Crystal  Symmetry  System  Theory  Remark  Result
MgBeSe2  I-42d  substitutional silicon impurity at the selenium site  r2SCAN, against HSE06's band edges  -  depth of the donor charge transition level from the CBM 2.21 eV; acceptor ionization energy 2.01 eV; energy separation between the deepest defect level and the nearest band edge 1.64 eV
defect spinel Zn2Ti3O8  -  substitutional lithium impurity at the zinc site  r2SCAN, against HSE06's band edges  -  depth of the donor charge transition level from the CBM 3.51 eV; acceptor ionization energy 0.90 eV; energy separation between the deepest defect level and the nearest band edge 0.90 eV; defect PL peak position 2.53 eV; classical capture barrier height in the configuration coordinate diagram 1.28 eV
Cd7ZnTe8  F-43m  Si on Te's site  r2SCAN+rVV10, against HSE06's band edges  -  depth of the donor charge transition level from the CBM 1.46 eV
Zn2SiO4  Pbca  Co on Si's site  r2SCAN, against HSE06's band edges  -  depth of the donor charge transition level from the CBM 3.69 eV; acceptor ionization energy 2.81 eV; energy separation between the deepest defect level and the nearest band edge 1.84 eV
Mg2PN3  Cmc21  Mn on P's site  r2SCAN, against HSE06's band edges  -  depth of the donor charge transition level from the CBM 4.27 eV; acceptor ionization energy 2.67 eV; energy separation between the deepest defect level and the nearest band edge 2.40 eV
zinc-blende CdTe  F-43m  interstitial H  r2SCAN, against HSE06's band edges  -  depth of the donor charge transition level from the CBM 0.28 eV; energy separation between the deepest defect level and the nearest band edge 0.28 eV; acceptor ionization energy 1.24 eV; H⁺ interstitial formation energy at the valence band edge 0.99 eV
MgZn2S3  Cmc2_1  iron interstitial defect  r2SCAN, against HSE06's band edges  -  depth of the donor charge transition level from the CBM 0.80 eV; energy separation between the deepest defect level and the nearest band edge 1.32 eV
Bi12SnO20  I23  interstitial S  r2SCAN, against HSE06's band edges  -  depth of the donor charge transition level from the CBM 1.55 eV; acceptor ionization energy 2.13 eV; energy separation between the deepest defect level and the nearest band edge 1.55 eV
Ruddlesden-Popper SrLa2Al2O7  I4/mmm  interstitial Cl  r2SCAN, against HSE06's band edges  -  depth of the donor charge transition level from the CBM 3.43 eV; energy separation between the deepest defect level and the nearest band edge 1.62 eV; acceptor ionization energy 1.62 eV
Sr3MoO6  R-3  sulfur interstitial defect  r2SCAN, against HSE06's band edges  -  depth of the donor charge transition level from the CBM 1.44 eV; energy separation between the deepest defect level and the nearest band edge 1.73 eV
Zr3TiO8  I-42m  nickel interstitial defect  r2SCAN, against HSE06's band edges  -  depth of the donor charge transition level from the CBM 0.90 eV; energy separation between the deepest defect level and the nearest band edge 1.79 eV
BaAl4O7  Pnma  interstitial F  r2SCAN, against HSE06's band edges  -  depth of the donor charge transition level from the CBM 4.60 eV; acceptor ionization energy 1.43 eV; energy separation between the deepest defect level and the nearest band edge 1.43 eV
Ba5Sc6O14  Cmc21  interstitial Ag  r2SCAN, against HSE06's band edges  -  depth of the donor charge transition level from the CBM 1.74 eV; energy separation between the deepest defect level and the nearest band edge 1.74 eV; acceptor ionization energy 3.32 eV
HP3-silicon disulfide  -  substitutional cobalt impurity at the silicon site  r2SCAN, against HSE06's band edges  -  depth of the donor charge transition level from the CBM 3.54 eV; acceptor ionization energy 1.46 eV; energy separation between the deepest defect level and the nearest band edge 1.64 eV
SrCaMgP2  Cmc21  La on Ca's site  a hydrogen-like model (on r2SCAN's band mass)  a hydrogen-like estimate  depth of the donor charge transition level from the CBM 0.02 eV; energy separation between the deepest defect level and the nearest band edge 0.02 eV
Te2SeO7  Pmn2_1  substitutional scandium impurity at the tellurium site  r2SCAN+rVV10, against HSE06's band edges  -  depth of the donor charge transition level from the CBM 3.50 eV; acceptor ionization energy 1.05 eV; energy separation between the deepest defect level and the nearest band edge 1.05 eV; defect PL peak position 2.64 eV; classical capture barrier height in the configuration coordinate diagram 1.60 eV